Compound, Case, Functional, Remark, Mo–O bond distance in the adsorbate [Å]
MoO₂Br₂ adsorbed on a silicon-terminated Mo₃Si(110) slab precovered with 5.9 iodine atoms per nm², periodic surface cell of 1.35 square nanometres, rev-vdW-DF2, "the layer rearranges into a higher form than its reference, and a lower one may exist", 2.12
MoOCl₄ on Si-terminated tetragonal MoSi₂(112) at an initial Si adatom coverage of 16.9 × 10¹⁴ cm⁻², periodic surface cell of 1.24 square nanometres, rev-vdW-DF2, the surface itself rearranges; the layer rearranges into a lower form than its reference; the layer has a lower arrangement that the search missed, 2.34